Computed values

Fe2Pd3Pt3 intermetallic in Pmmm, No. 47 was studied in r²SCAN, where its energy of formation equals -0.23 eV/atom.
Within r²SCAN, MgRhH (magnesium rhodium hydride) in P4/mmm, No. 123 is found to have a volume of 11.0 Å³/atom.